{"formula": "(101) Ca5PdAg4 surface", "sg": "P4/mmm, tetragonal", "case": "3.5 Å film", "xc": "r2SCAN", "E_surf [J/m2]": 0.83}
{"formula": "(110) Cs2KRhF6 surface", "sg": "Fm-3m, cubic", "case": "9.6 Å film", "xc": "SevenNet-l3i5 (machine-learned potential)", "E_surf [J/m2]": 0.30}
{"formula": "(100) Sc5Bi4Se surface", "sg": "I4/mmm, tetragonal", "case": "8.3 Å film", "xc": "optPBE-vdW", "remark": "doubtful: it includes the strain energy of another functional's geometry", "E_surf [J/m2]": 0.92}
{"formula": "(11-20) MgCdZn2Te4 surface", "sg": "P3m1, trigonal", "case": "8.8 Å film", "xc": "r²SCAN+rVV10", "E_surf [J/m2]": 0.35}
{"formula": "ReCr2O6", "sg": "P42/mnm", "case": "(100) surface, 4.5 Å film", "xc": "HSE06", "remark": "doubtful: it includes the strain energy of another functional's geometry", "E_surf [J/m2]": 1.52}
{"formula": "(110) YTaN2O surface", "sg": "Pmc2_1, orthorhombic", "case": "9.0 Å film", "xc": "r²SCAN+rVV10", "E_surf [J/m2]": 2.37}
{"formula": "(110) MgRh2Al surface", "sg": "P4/mmm, tetragonal", "case": "4.2 Å film", "xc": "HSE06", "remark": "doubtful: it includes the strain energy of another functional's geometry", "E_surf [J/m2]": 2.01}
{"formula": "V3S4 (trivanadium tetrasulfide)", "sg": "C2/m, monoclinic", "case": "(110) slab, 6.1 Å film", "xc": "PBEsol+SOC", "remark": "not the ground state", "E_surf [J/m2]": 1.06}
{"formula": "(001) HgP2 surface", "sg": "P4_32_12, tetragonal", "case": "9.8 Å film", "xc": "vdW-DF", "remark": "doubtful: it includes the strain energy of another functional's geometry", "E_surf [J/m2]": 0.51}
{"formula": "AuAl8", "sg": "I4/mmm", "case": "(001) surface, 8.0 Å film", "xc": "HSE03", "remark": "doubtful: it includes the strain energy of another functional's geometry", "E_surf [J/m2]": 0.99}
{"formula": "(0001) AcAt3 surface", "sg": "P6_3/m, hexagonal", "case": "9.8 Å film", "xc": "HSE06", "E_surf [J/m2]": 0.21}
{"formula": "(110) MnFeAs surface", "sg": "F-43m, cubic", "case": "9.6 Å film", "xc": "PET-OMat-S (machine-learned potential)", "E_surf [J/m2]": 1.50}
{"formula": "(110) AgAsO3 surface", "sg": "C2/m, monoclinic", "case": "12.2 Å film", "xc": "PBEsol", "E_surf [J/m2]": 0.69}
{"formula": "(010) CsK2Br3 surface", "sg": "Immm, orthorhombic", "case": "3.4 Å film", "xc": "PBEsol", "E_surf [J/m2]": 0.11}
{"formula": "CaAg2S2", "sg": "P-3m1", "case": "(11-20) surface, 6.2 Å film", "xc": "PBEsol", "E_surf [J/m2]": 0.69}
{"formula": "(100) Zr4CoPt surface", "sg": "I422, tetragonal", "case": "6.5 Å film", "xc": "PET-OMat-S (machine-learned potential)", "E_surf [J/m2]": 1.64}
{"formula": "ScHfRhZn", "sg": "P4mm", "case": "(110) surface, 4.6 Å film", "xc": "HSE06", "remark": "doubtful: it includes the strain energy of another functional's geometry", "E_surf [J/m2]": 1.56}
{"formula": "(001) NbCoGe surface", "sg": "Pnma, orthorhombic", "case": "10.6 Å film", "xc": "PET-OMat-S (machine-learned potential)", "E_surf [J/m2]": 2.43}
{"formula": "LaCuO3", "sg": "Pbcm", "case": "(010) surface, 6.3 Å film", "xc": "r2SCAN", "E_surf [J/m2]": 1.05}
{"formula": "Nb2CN", "sg": "Cmc21", "case": "(110) surface, 12.4 Å film", "xc": "HSE06", "remark": "doubtful: it includes the strain energy of another functional's geometry", "E_surf [J/m2]": 2.66}
{"formula": "(110) Ag2BiSbSe4 surface", "sg": "Imma, orthorhombic", "case": "14.3 Å film", "xc": "PET-MAD-S 1.6 (machine-learned potential)", "E_surf [J/m2]": 0.26}
{"formula": "(110) VW2Cr3 surface", "sg": "P4/mmm, tetragonal", "case": "8.4 Å film", "xc": "PBEsol", "E_surf [J/m2]": 3.46}
{"formula": "(100) α-vanadium pentoxide surface", "case": "7.1 Å film", "xc": "r2SCAN", "E_surf [J/m2]": 0.52}
{"formula": "(110) Rh4Al surface", "sg": "I4/m, tetragonal", "case": "12.6 Å film", "xc": "r2SCAN", "E_surf [J/m2]": 2.64}